Simulation summary

Calculations on P3SSc4 in Cmmm with r2SCAN+rVV10 yield a modulus of elasticity in shear of 76 GPa and an elastic modulus of 183 GPa.

With r2SCAN meta-GGA, we obtain for CoInSc2 in P4/mmm a modulus of elasticity in shear of 53 GPa and an elastic modulus of 131 GPa.

With r2SCAN meta-GGA, we obtain for cubic NiP2 in Pa-3 a modulus of elasticity in shear of 119 GPa and an elastic modulus of 285 GPa.

Calculations on La2NO in R-3m with r2SCAN meta-GGA yield a modulus of elasticity in shear of 68 GPa and an elastic modulus of 173 GPa.

With r2SCAN+rVV10, we obtain for AgGaHg2S4 in I-42m a modulus of elasticity in shear of 15 GPa and an elastic modulus of 42 GPa.

Calculations on HfTi2N3 in Immm with r2SCAN meta-GGA yield a modulus of elasticity in shear of 179 GPa and an elastic modulus of 442 GPa.

Calculations on Hg2MgS3 in Imm2 with r2SCAN+rVV10 yield a modulus of elasticity in shear of 15 GPa and an elastic modulus of 42 GPa.

With r2SCAN meta-GGA, we obtain for BaN2Si in Cmce a modulus of elasticity in shear of 41 GPa and an elastic modulus of 108 GPa.

With DFT-LDA, we obtain for Co3Ga3V2 in Immm a modulus of elasticity in shear of 99 GPa and an elastic modulus of 258 GPa.

With r2SCAN meta-GGA, we obtain for NbO4Ti in Cmmm a modulus of elasticity in shear of 101 GPa and an elastic modulus of 264 GPa.

With r2SCAN+rVV10, we obtain for PbSiTe2 in Pm a modulus of elasticity in shear of 15 GPa and an elastic modulus of 40 GPa.

Calculations on La4As3Se in Cmmm with r2SCAN meta-GGA yield a modulus of elasticity in shear of 43 GPa and an elastic modulus of 107 GPa.

With r2SCAN meta-GGA, we obtain for AlBF2O3Ra in P-62c a modulus of elasticity in shear of 39 GPa and an elastic modulus of 101 GPa.

Calculations on IrO4Sc in P2_1/c with r2SCAN meta-GGA yield a modulus of elasticity in shear of 74 GPa and an elastic modulus of 196 GPa.

Calculations on Cr3Mg2S8Sc in R-3m with r2SCAN+rVV10 yield a modulus of elasticity in shear of 32 GPa and an elastic modulus of 85 GPa.

Calculations on BCu2FeO5 in P2_1/c with r2SCAN+U yield a modulus of elasticity in shear of 63 GPa and an elastic modulus of 165 GPa.

With r2SCAN meta-GGA, we obtain for ordered Hf0.5Zr0.5Pt3 in P4/mmm a modulus of elasticity in shear of 115 GPa and an elastic modulus of 300 GPa.

With r2SCAN+rVV10, we obtain for ZnIn2Se4 in I-4 a modulus of elasticity in shear of 20 GPa and an elastic modulus of 51 GPa.

With r2SCAN meta-GGA, we obtain for Al11La6O28Ta in C2 a modulus of elasticity in shear of 55 GPa and an elastic modulus of 145 GPa.

Calculations on ordered Hf1.5Zr0.5C in R-3m with r2SCAN meta-GGA yield a modulus of elasticity in shear of 67 GPa and an elastic modulus of 172 GPa.

Calculations on CsO12P3Th2 in C2/c with r2SCAN meta-GGA yield a modulus of elasticity in shear of 47 GPa and an elastic modulus of 121 GPa.

With r2SCAN meta-GGA, we obtain for CoNiU in Imma a modulus of elasticity in shear of 59 GPa and an elastic modulus of 156 GPa.

With r2SCAN meta-GGA, we obtain for MnSn2 in I4/mcm a modulus of elasticity in shear of 41 GPa and an elastic modulus of 99 GPa.

With DFT (PBEsol), we obtain for L21 AlCu2Zr a modulus of elasticity in shear of 54 GPa and an elastic modulus of 144 GPa.

Calculations on As2P6Sr5 in C2/m with r2SCAN+rVV10 yield a modulus of elasticity in shear of 34 GPa and an elastic modulus of 83 GPa.

Calculations on CN2Ti3 in Immm with r2SCAN meta-GGA yield a modulus of elasticity in shear of 208 GPa and an elastic modulus of 502 GPa.

Calculations on AgZn5 in P-62m with DFT (PBEsol) yield a modulus of elasticity in shear of 57 GPa and an elastic modulus of 144 GPa.

Calculations on Be2CaN2 in I4/mcm with r2SCAN+rVV10 yield a modulus of elasticity in shear of 73 GPa and an elastic modulus of 183 GPa.

With r2SCAN meta-GGA, we obtain for Ge2LiO6Sc in Pbca a modulus of elasticity in shear of 54 GPa and an elastic modulus of 135 GPa.

Calculations on CFe6Ga2 in P4/mmm with r2SCAN meta-GGA yield a modulus of elasticity in shear of 63 GPa and an elastic modulus of 168 GPa.

Calculations on AuRhTa6 in Pm-3 with r2SCAN meta-GGA yield a modulus of elasticity in shear of 104 GPa and an elastic modulus of 271 GPa.

With r2SCAN+rVV10, we obtain for AsBa2I in R-3m a modulus of elasticity in shear of 16 GPa and an elastic modulus of 40 GPa.